DFT results

Q: What does LAK on r²SCAN geometries give for an O atom (bonded to 3 In and 1 Zn; 3.17 Å from the defect) at interstitial H (charge +1; as a hydroxyl; nearest metals Zn at 2.5 Å, Ga at 2.6 Å, Zn at 2.6 Å, In at 2.6 Å and In at 2.8 Å) in reduced-density amorphous InGaZnO₄ (ρ = 4.75 g cm⁻³) (remark: such values missed their lab check; a learned potential made the glass)?
A: The oxygen-17 quadrupolar coupling C_Q is -0.81 MHz.